r2SCAN-D4//ωB97X-D3(BJ) predicts that the electron-attachment-induced cleavage of vapor-phase CClBrI into neutral CBrI and the atomic chlorine anion (remark: not checked against measurements) has a thermochemical threshold at 0 K of -0.41 eV.

PBE0-D3(BJ)//ωB97X-D3(BJ) predicts that the electron-attachment-induced cleavage of vapor-phase SiFCl2I into neutral SiCl2I and the atomic fluorine anion (remark: not checked against measurements) has a thermochemical threshold at 0 K of 2.95 eV.

ωB97M-V//ωB97X-D3(BJ) predicts that the gas-phase dissociative ionization e⁻ + Ni(acac)2 → Ni(acac)⁺ + acac + 2 e⁻ (acac: acetylacetonato) (remark: not checked against measurements; a ground state's spin is unsure; spin-contaminated) has a thermochemical threshold at 0 K of 10.98 eV.

CCSD(T)//ωB97X-D3(BJ) predicts that the gas-phase dissociative electron attachment e⁻ + Bi(vinyl)2 → Bi(vinyl) + C2H3⁻ (remark: not checked against measurements) has a thermochemical threshold at 0 K of 1.45 eV.

PBE0-D3(BJ)//ωB97X-D3(BJ) gives the gas-phase electron-impact dissociative ionization SnOCl + e⁻ → O⁺ + SnCl + 2e⁻ (remark: not checked against measurements) a thermochemical threshold at 0 K of 17.18 eV.

ωB97M-V//ωB97X-D3(BJ) predicts that the gas-phase dissociative ionization e⁻ + Ir(allyl)(CO)3 → Ir(CO)3⁺ + allyl + 2 e⁻ (remark: not checked against measurements) has a thermochemical threshold at 0 K of 10.44 eV.

r2SCAN-D4//ωB97X-D3(BJ) predicts that the gas-phase dissociative ionization e⁻ + InMe2(OiPr) → InMe2⁺ + OiPr + 2 e⁻ (remark: not checked against measurements) has a thermochemical threshold at 0 K of 9.14 eV.

B2GP-PLYP-D3(BJ)//ωB97X-D3(BJ) predicts that the gas-phase dissociative electron attachment e⁻ + TaEtCl2 → TaEtCl⁻ + Cl (remark: not checked against measurements; a ground state's spin is unsure) has a thermochemical threshold at 0 K of 4.02 eV.